Computed values

Compound & Case & Functional & Remark & Electric quadrupole interaction constant C_Q(⁶⁷Zn) [MHz] \\
\hline
reduced-density amorphous InGaZnO$_{4}$ (ρ = 4.75 g cm⁻³) & Zn atom (bonded to 4 O; 2.97 Å from the defect) at an O vacancy (charge 0; the missing O was bonded to 2 In and 1 Ga; nearest metals In at 1.5 Å, Ga at 1.9 Å, Zn at 3.0 Å, In at 3.1 Å and Ga at 3.4 Å) & LAK on r2SCAN geometries & such values missed their lab check; a learned potential made the glass; includes a lasting rearrangement of the glass & 21.5 \\